First-principles data

When Pd2HfGa intermetallic in Pmmn is calculated with r2SCAN meta-GGA, the average Pd Bader charge is -0.86 e, the average Hf Bader charge is 1.74 e and the average Ga Bader charge is -0.01 e. We ran r²SCAN+U+rVV10 on potassium thallium copper chloride (KTl2CuCl5) in I4cm and found that its average K Bader charge is 0.89 e, its average Tl Bader charge is 0.76 e, its average Cu Bader charge is 0.94 e and its average Cl Bader charge is -0.67 e. When MnNiCuIn intermetallic in F-43m is calculated with r2SCAN meta-GGA, the average Mn Bader charge is 0.62 e, the average Ni Bader charge is -0.53 e, the average Cu Bader charge is -0.33 e and the average In Bader charge is 0.23 e. We ran r²SCAN+U+rVV10 on TiIBr2 in Amm2 and found that its average Ti Bader charge is 1.72 e, its average I Bader charge is -0.51 e and its average Br Bader charge is -0.61 e. We ran r2SCAN meta-GGA on yttrium tantalum aluminum carbide (Y4Ta2Al3C3) in C2/c and found that its average Y Bader charge is 1.64 e, its average Ta Bader charge is 1.25 e, its average Al Bader charge is -0.95 e and its average C Bader charge is -2.07 e. When Ca8Ir2In intermetallic in C2 is calculated with r2SCAN meta-GGA, the average Ca Bader charge is 1.11 e, the average Ir Bader charge is -3.23 e and the average In Bader charge is -2.45 e. We ran r²SCAN+rVV10 on CaHCl2 in C2/m and found that its average Ca Bader charge is 1.60 e, its average H Bader charge is -0.01 e and its average Cl Bader charge is -0.80 e. We ran r2SCAN meta-GGA on Ca2Ag7Zn intermetallic in P-4m2 and found that its average Ca Bader charge is 1.43 e, its average Ag Bader charge is -0.43 e and its average Zn Bader charge is 0.17 e. When Ca2Rh5GaB2 in P4/mbm is calculated with r2SCAN meta-GGA, the average Ca Bader charge is 1.30 e, the average Rh Bader charge is -0.55 e, the average Ga Bader charge is 0.32 e and the average B Bader charge is -0.09 e. We ran r2SCAN meta-GGA on strontium silver zinc fluoride (SrAg2ZnF8) in P-1 and found that its average Ag Bader charge is 1.25 e, its average Sr Bader charge is 1.74 e, its average Zn Bader charge is 1.54 e and its average F Bader charge is -0.72 e. When Rh2TiIn intermetallic in P4/mmm is calculated with r2SCAN meta-GGA, the average Rh Bader charge is -1.03 e, the average Ti Bader charge is 1.54 e and the average In Bader charge is 0.53 e. When PdCuSn2 intermetallic in P-3m1 is calculated with r2SCAN meta-GGA, the average Pd Bader charge is -0.71 e, the average Cu Bader charge is -0.21 e and the average Sn Bader charge is 0.46 e.